formula & symmetry & method & result & lab value \\
\hline
RbEuPO4 & Pnma & r2SCAN shifted to the HSE06 gap & index of refraction along a at a wavelength of 589 nm 1.72; refractive index at 589 nm for light polarized along b 1.71; n (E ∥ c, λ = 589 nm) 1.71 & - \\
AgCoRhF₆ & P312, #149 & r2SCAN+U shifted to the HSE06 gap & n(E ⊥ c) at 589 nm 1.75; n (E ∥ c, λ = 589 nm) 1.72 & - \\
SrLaCoMnO6 & Cm & r2SCAN+U shifted to the HSE06 gap & refractive index at 589 nm for light polarized along b 2.59; 589 nm refractive index for polarization 3° off the c-axis 2.61; refractive index at 589 nm nearly normal to the bc plane 2.98 & - \\
Na4Y3BiS8 & R-3m & r2SCAN shifted to the HSE06 gap+SOC & n(E ⊥ c) at 589 nm 2.62; n (E ∥ c, λ = 589 nm) 2.41 & - \\
Tl₂Ce₂US₆ & C2/m, #12 & r2SCAN+rVV10 shifted to the HSE06 gap & refractive index along c* at a wavelength of 589 nm 2.27; index of refraction along a at a wavelength of 589 nm 2.36; refractive index at 589 nm for light polarized along b 2.46 & - \\
BiAsTeSe₂ & R3m, #160 & r2SCAN+rVV10 shifted to the HSE06 gap & n(E ⊥ c) at 589 nm 7.17; n (E ∥ c, λ = 589 nm) 6.16 & - \\
C₂₂H₁₆CoN₁₄S₂ & P1̄, #2 & r2SCAN+rVV10 shifted to the HSE06 gap & refractive index n at 14° from [100] (λ = 589 nm) 1.67; refractive index at 589 nm for light polarized at 18° to b 1.81; 589 nm refractive index for polarization 10° off the c-axis 1.98 & - \\
BiZn₂O₂(PO₄) & Pnma, #62 & r2SCAN shifted to the HSE06 gap & index of refraction along a at a wavelength of 589 nm 1.90; refractive index at 589 nm for light polarized along b 1.98; n (E ∥ c, λ = 589 nm) 1.96 & - \\
Co₃(PO₄)₂·H₂O & P2₁/c, #14 & r2SCAN+U shifted to the HSE06 gap & refractive index at 589 nm for light polarized along b 1.68; n (λ = 589 nm, E nearly ⊥ ab) 1.68; refractive index n at 7° from [100] (λ = 589 nm) 1.71 & - \\
Pm₂P₃N₇ & C2/c, #15 & r2SCAN shifted to the HSE06 gap & refractive index n at 32° from [100] (λ = 589 nm) 2.22; 589 nm refractive index for polarization 11° off the c-axis 2.27; refractive index at 589 nm for light polarized along b 2.32 & - \\
Mg₃ReN₄ & Pmn2₁, #31 & r2SCAN shifted to the HSE06 gap & index of refraction along a at a wavelength of 589 nm 1.29; refractive index at 589 nm for light polarized along b 1.69; n (E ∥ c, λ = 589 nm) 1.86 & - \\
YVO₄ & P4/nbm, #125 & r2SCAN shifted to the HSE06 gap & n(E ⊥ c) at 589 nm 2.21; n (E ∥ c, λ = 589 nm) 2.38 & YVO4 (I41/amd): refractive index 1.9997 (single crystal, at 589 nm, in the basal plane); YVO4 (tetragonal, I41/amd): refractive index 2.168 (single crystal, at 1060 nm, along c) \\
C₈H₁₀O₄ & P1̄, #2 & r2SCAN+rVV10 shifted to the HSE06 gap & 589 nm refractive index for polarization 23° off the c-axis 1.50; refractive index at 589 nm for light polarized at 23° to b 1.70; refractive index n at 35° from [100] (λ = 589 nm) 2.37 & - \\
Ag2CuFeO4 & P2/m & r2SCAN+U shifted to the HSE06 gap & refractive index n at 39° from [100] (λ = 589 nm) 3.52; 589 nm refractive index for polarization 33° off the c-axis 3.17; refractive index at 589 nm for light polarized at 36° to b 3.45 & - \\
RbLa₂C₆O₆N₆Cl & P6₃/m, #176 & r2SCAN shifted to the HSE06 gap & n(E ⊥ c) at 589 nm 1.95; n (E ∥ c, λ = 589 nm) 1.68 & - \\
Cs₂CrSe₂S & C2/c, #15 & r2SCAN+rVV10 shifted to the HSE06 gap & refractive index n at 30° from [100] (λ = 589 nm) 2.53; refractive index at 589 nm for light polarized along b 2.67; 589 nm refractive index for polarization 36° off the c-axis 2.94 & - \\